## Mg2SnSiN4 [I-42m], +1% uniaxial strain along [001]
vdW-DF2 results
computed band gap: 1.51 eV

## GdCoPb5 [P4/mmm], on the lattice of GdCoIn5
PBEsol+U+SOC results
computed band gap: 0.00 eV

## MoSe8V2 [Cmm2, orthorhombic]
DFT-HSE06 results
computed band gap: 0.00 eV

## CaPb2Te3 [Immm, orthorhombic], +1% uniaxial strain along [010]
TASK results
computed band gap: 2.03 eV